Simulation summary

With r2SCAN meta-GGA, we obtain for Sn1 Sr1 Zn1 in P63/mmc a shear elastic modulus of 34 GPa and a Young's modulus E of 80 GPa.

With r2SCAN meta-GGA, we obtain for Cd1 Cu2 S3 Si1 Te1 in Cm a formation energy of -0.5 eV atom⁻¹.

Calculations on Ge2 Se1 in Cmcm with optB86b-vdW yield a formation energy of -0.1 eV atom⁻¹.

Calculations on the (011) surface of BaInAs in Pnma with r2SCAN+rVV10 yield a workfunction of 2.5 eV.

Calculations on Ge3 Mg1 Sr2 in Pnma with r2SCAN, with independent particles yield an Im(ñ) of the film at 193 nm of 1.84 and a film refractive index at 193 nm of 1.06.

With HSE06 hybrid DFT, we obtain for Ni1 S14 Si2 Y6 in P3 a calculated energy gap of 2.9 eV.

With DFT (PBEsol), we obtain for the (112) surface of CoAl6 in Cmcm (no spin) (remark: perhaps lowered by a distortion) a γ_surf of 1.1 J/m².

Calculations on the (010) surface of PbO in Cmcm with r2SCAN+rVV10 yield a γ_surf of 0.2 J/m².